Task: estimate the r2SCAN+rVV10 result for La/Nb co-doped orthorhombic Pbcn HfO<sub>2</sub> with 6.25% La and 6.25% Nb on the cation sites (film constrained in plane to the (001) net of the polar phase, biaxially strained by 0%, own lowest-energy orientation, alloy modeled by one Hf<sub>28</sub>La<sub>2</sub>Nb<sub>2</sub>O<sub>64</sub> SQS) (remark: not checked against measurements).
Answer: smallest of the three pseudocubic lattice parameters 5.058 Å, pseudocubic lattice parameter b<sub>pc</sub>, with a<sub>pc</sub> ≤ b<sub>pc</sub> ≤ c<sub>pc</sub> 5.257 Å and length of the longest pseudocubic cell edge 5.599 Å

Task: estimate the r2SCAN result for SrTiO<sub>3</sub> in the cubic Pm-3m structure with 12.5% of the Ti atoms replaced by Ta (2.1×10²¹ cm⁻³) (periodically doped with neutral impurities, r2SCAN cell parameters from before doping) (remark: not checked against measurements; forms that distort the whole host were lower).
Answer: change in Fermi level penetration into the conduction band caused by the spin–orbit interaction (undoped host, rigid-band model, matched electron concentration) 0.010 eV

Task: estimate the PBEsol ΔSCF on r2SCAN+rVV10 geometries result for a surface Zn atom (bonded to 3 O, and to S of the adsorbate; 0.1 Å above the adsorbate-free surface's top heavy atom; Zn-O 1.96 to 2.09 Å, Zn-adsorbate S 2.34 Å) beside reacted H2S (split into SH (on Zn) and H (on O)) on pristine (10-10)-oriented slab of wurtzite-phase ZnO (coverage = 0.75/nm2) (remark: its lab check passed, but had no case like this; other products may be lower).
Answer: Zn 2p3/2 relative binding energy (substrate line set to zero) 0.79 eV

Task: estimate the HSE06 on r2SCAN geometries result for orthorhombic Pmc2₁ MgZnO<sub>2</sub> with W at 1.3×10²¹ cm⁻³ on 6.25% of Zn sites (ordered alloy, periodic array of neutral dopants, at the undoped r2SCAN lattice, site symmetry 1, no spin-orbit coupling) (remark: not checked against measurements; another form is close in energy, and other methods may prefer it).
Answer: conduction-band velocity normalised to the undoped value, after correction for supercell folding, at the energy to which one electron per dopant would fill the band 0.76, unfolded CB spectral weight at E<sub>F</sub> assuming 1 e⁻ per dopant 66 %, W character of the CB (at E<sub>F</sub> for 1 e⁻ per dopant) 21 % and site-projected conduction-band weight (replaced atom, before doping, at the level reached with one electron per dopant) 1.9 %

Task: estimate the PBEsol + harmonic transition-state theory on rescaled r2SCAN geometries and vibrations result for diffusion of interstitial P in tetragonal MoSi<sub>2</sub> (#139) (via kick-out of Si by P, along the fastest direction [001], p(P2) = 1 bar, assuming a dilute solution and no compound formation) (remark: not checked against measurements).
Answer: log10 permeability in atoms/(m·s) at 100 °C -58.9, log10 permeability in atoms/(m·s) at 400 °C -24.5 and log10 permeability in atoms/(m·s) at 800 °C -8.4

Task: estimate the PBEsol result for HfO<sub>2</sub>:Ag (6.25 cat%) in the monoclinic P21/c phase with compensating V_O on 4.69% of sites (0 GPa, Hf<sub>30</sub>Ag<sub>2</sub>O<sub>61</sub> quasirandom supercell, single configuration) (remark: not checked against measurements).
Answer: average high-frequency dielectric constant ε<sub>∞</sub> 4.97

Q: What does LAK on r2SCAN geometries give for an O atom (bonded to 2 Ga and 1 Zn; 3.78 Å from the defect) at interstitial H (charge +1; as a hydroxyl; nearest metals Zn at 2.3 Å, Ga at 2.4 Å, Zn at 2.5 Å, Ga at 2.7 Å and Ga at 3.2 Å) in amorphous Ga-Zn-O with Ga:Zn = 2:1 (remark: such values missed their lab check; a learned potential made the glass; includes a lasting rearrangement of the glass; the sign means little, as η is near 1)?
A: The ¹⁷O quadrupolar coupling constant C_Q is 4.52 MHz.

Task: estimate the LAK on r2SCAN geometries result for a Zn atom (bonded to 4 O; 2.66 Å from the defect) at interstitial H (charge -1; as H on metal; nearest metals Zn at 1.7 Å, Zn at 1.7 Å, Zn at 2.6 Å, Zn at 2.7 Å and Zn at 3.0 Å) in a-In–Ga–Zn–O with cation ratio In:Ga:Zn = 2:1:3 (remark: such values missed their lab check; a learned potential made the glass; usually not the lowest form at this charge; includes a lasting rearrangement of the glass).
Answer: nuclear quadrupole coupling constant C_Q of ⁶⁷Zn 30.8 MHz

Task: estimate the HSE06 on r2SCAN+rVV10 geometries result for Cd-doped wurtzite ZnO with Cd on 8.33% of cation sites ((0001) film, equibiaxial strain +3%, one SQS realization (Zn<sub>44</sub>Cd<sub>4</sub>O<sub>48</sub>), lowest unconstrained path found for polarization switching in 48 f.u.) (remark: not checked against measurements).
Answer: ferroelectric switching barrier 46.9 meV per formula unit

Q: What does r2SCAN on HSE06 geometries give for Ba<sub>Hf</sub>-Zr<sub>Hf</sub> in monoclinic HfO<sub>2</sub> (#14) (charge -1, spin 1/2, about C1 symmetry, nucleus: Hf with 7 O at 2.04 to 2.21 Å, 2.16 Å from the atom with the most spin) (remark: this charge is never the stable one)?
A: The integrated spin magnetization in the atom's Voronoi volume is -0.006 electrons.

Task: estimate the RPBE on r2SCAN+rVV10 geometries result for a shorted capacitor of polar (Pca21) Hf0.5Zr0.5O2 (001) between Pd(110) electrodes (8 cation planes thick, ordered alloy, fcc Pd strained to fit the film, abrupt single-domain model, polarization counted from cubic fluorite) (remark: not checked against measurements; an electrode reconstructed).
Answer: E<sub>⊥</sub> in the film (normal to the film plane, negative if opposing P) 2.8 MV/cm

Q: What does r2SCAN give for an O atom (bonded to 1 In and 2 Ga; 3.26 Å from the defect) at an O vacancy holding one H (charge +1; as H on metal; the missing O was bonded to 3 Ga; nearest metals Ga at 1.8 Å, Ga at 2.0 Å, Ga at 2.1 Å, Ga at 3.1 Å and Ga at 3.6 Å) in amorphous In-Ga-O with In:Ga = 1:5 (remark: not checked against measurements; a learned potential made the glass; without the cell's charged background, about 0.2 eV higher per unit of positive charge; with the core hole its sign may differ)?
A: The initial-state chemical shift of the O 1s binding energy from its mean in the defect-free film is 0.04 eV and the initial-state chemical shift of the O 1s XPS binding energy from the same atom's defect-free value is -0.03 eV.

Q: What does rev-vdW-DF2 give for a bilayer of boron phosphide on WSSe (Se-W-S from the bottom) sliding from AbA Bc to AbA Ca stacking (sites lettered from the bottom, anions in capitals, strained to a common lattice) (remark: not checked against measurements; sensitive to the choice of valence shells)?
A: The interlayer binding energy (in AbA Bc stacking) is 22.33 meV/Å².

Q: What does r2SCAN give for Si substituting for Ru at the coincidence interface of RuAl(110) with Si-terminated 3C-SiC(111) (area per solute 1.64 nm², supercell with 13:20 surface cells, rotation angle 16.1°, in-plane strains in SiC of 0.8% and -1.3%) (remark: not checked against measurements; an idealized interface, with no sites tried inside the SiC; the host has moments that may be an artifact; includes a transfer of charge that parted faces wouldn't have)?
A: The surface segregation energy from a substitutional site in bulk RuAl to the SiC fracture surface (negative if favorable) is -1.01 eV.

Q: What does LC-ωPBE-D3(BJ)/SMD//B3LYP-D4 give for H<sub>3</sub>PO<sub>4</sub>-assisted hydrolysis of the Si–O bond in the SiO<sub>2</sub> cluster model SiF<sub>3</sub>-OSi(OSiH<sub>3</sub>)<sub>3</sub> in aqueous solution (associative pathway, 3 additional explicit waters, etchant concentration 1 mol/L) (remark: this method missed its lab check)?
A: The relative Gibbs energy of the pre-reactive complex (25 °C, separated reactants as zero) is 18.7 kJ/mol, the relative free energy ΔG of the adduct IM1 at 25 °C (separated reactants taken as zero) is 1.6 kJ/mol, the free energy of the hydrogen-transfer transition state TS2 with respect to the isolated reactants at 25 °C is 9.8 kJ/mol, the ΔG of the second intermediate vs. separated reactants (adduct, 25 °C) is -3.8 kJ/mol, the Gibbs free energy of the fourth transition state (Si-O bond cleavage) relative to the separated reactants at 25 °C is 30.0 kJ/mol and the Gibbs free energy change from the separated reactants to the product complex at 25 °C is 30.2 kJ/mol.

Task: estimate the r2SCAN + one-dimensional multiphonon theory with HSE06 coupling result for Tc<sub>Sn</sub> in rutile O<sub>2</sub>Sn (total magnetization (μB): 2 for q = +1, 3 for q = 0) (remark: other routes probably dominate; such values missed their lab check badly, and real capture can be far faster).
Answer: electron capture cross-section σ<sub>n</sub> at room temperature via direct multiphonon emission, defect charge q = +1 before capture 2.2e-18 cm²

Task: estimate the r2SCAN result for a Ga atom (bonded to 5 O; 3.35 Å from the defect) at interstitial H (charge +1; as a hydroxyl; nearest metals Ga at 2.4 Å, In at 2.7 Å, Ga at 3.0 Å, Zn at 3.1 Å and Ga at 3.4 Å) in a-In–Ga–Zn–O with cation ratio In:Ga:Zn = 1:4:1 (remark: not checked against measurements; a learned potential made the glass; without the cell's charged background, about 0.2 eV higher per unit of positive charge; with the core hole its sign may differ).
Answer: initial-state chemical shift of the Ga 1s binding energy from its mean in the defect-free film 0.14 eV and initial-state chemical shift of the Ga 1s XPS binding energy from the same atom's defect-free value 0.10 eV

Task: estimate the HSE06 result for O interstitial (O_i) near the interface, o-Hf<sub>0.5</sub>Zr<sub>0.5</sub>O<sub>2</sub>(100) on a-SiO<sub>2</sub> (1.2 Å into the amorphous SiO2 from interface 1, bonded to 1 O + 1 Si at charge +2, bonded to 1 Hf + 1 Si at charge -2, Fermi level at the VBM of orthorhombic Hf0.5Zr0.5O2, against O2 molecules) (remark: one site in one model; includes a wider rearrangement of the stack; the defect moves or rebonds away from this site; not checked against measurements).
Answer: formation energy (q = +2) -1.50 eV

Task: estimate the HSE06 result for Sc<sub>Al</sub>-v<sub>Al</sub> in AlN (charge 0, spin 3/2, about Cs symmetry, nucleus: Al with 4 N at 1.87 to 1.89 Å, 1.87 Å from the atom with the most spin, mean of 2 alike, the higher in isotropic coupling's size of 2 such) (remark: the isotropic part lacks core polarization).
Answer: ²⁷Al Fermi contact coupling A<sub>iso</sub> -9.07 MHz and ²⁷Al dipolar hyperfine coupling b (A<sub>∥</sub> = a<sub>iso</sub> + 2b) 0.35 MHz

Q: What does PBEsol give for interstitial C at the Σ7 (321)[-111] symmetric tilt grain boundary in bcc W (1 C atom per 0.38 nm² of GB, loaded normal to the GB at 0 K, lateral dimensions fixed, 60-site bicrystal, minimum width 5.5 Å, GB spacing 13 Å, strain relative to the clean bicrystal length, tension positive) (remark: not fully relaxed)?
A: The normal traction at 18% strain is 23.9 GPa.

Task: estimate the r2SCAN+rVV10 result for WCl<sub>5</sub> adsorbed on low-cristobalite SiO<sub>2</sub>(101) with a surface F density of 4.9 nm⁻² (0.61 intact molecules per nm²) (remark: not checked against measurements).
Answer: adsorption energy E<sub>ads</sub> (negative = exothermic) -0.50 eV

Task: estimate the harmonic transition-state theory on rev-vdW-DF2 result for the surface reaction HCHO_ads → HCO_ads + H_ads on Mo(110) with 8.9 × 10¹⁴ cm⁻² of preadsorbed Cl (lateral cell area: 1.12 nm²) (remark: this method missed its lab check on clean surfaces' barriers; the layer rearranges into a higher form than its reference, and a lower one may exist; any barrier to entering the layer is left out).
Answer: log10(s<sub>r</sub>) at 300 °C, with s<sub>r</sub> the reactive sticking coefficient without blocking by the layer -3.3

Task: estimate the DD-r2SCAN result for S on C's site next to interstitial N in 4H-SiC (P63mc) (on the hexagonal site of C, net spin 1 μB at charge 0 and 0 μB at charge -1, in a metastable form at charge 0) (remark: one charge is never the lowest (negative U); such values missed their lab check).
Answer: vertical photoluminescence energy for electron capture at charge 0 1.16 eV, vertical optical transition energy for electron ionization at q = -1 2.41 eV, vertical transition energy for radiative hole capture, initial charge state -1 1.09 eV and vertical optical ionization energy, hole to the valence band, initial charge state 0 2.34 eV

Q: What does r2SCAN on HSE06 geometries give for F on O's site next to Y on Hf's site in HfSiO4 (I41/amd) (charge +1, spin 1/2, about Cs symmetry, nucleus: O with 1 Si at 1.60 Å and 2 Hf at 2.14 to 2.30 Å, 2.66 Å from the atom with the most spin, mean of 2 alike) (remark: in a test radical the isotropic part was over 25% off the all-electron value)?
A: The ¹⁷O isotropic hyperfine coupling constant is -6.07 MHz and the anisotropic ¹⁷O hyperfine coupling constant b (A∥ = a + 2b) is -10.6 MHz.